Calculated properties

With MACE-MPA-0 (machine-learned potential), we obtain for Bi2Sb2Se3Te3 (C2/m) a min. optical phonon freq. at Γ (imag. as negative) of 33.15 1/cm.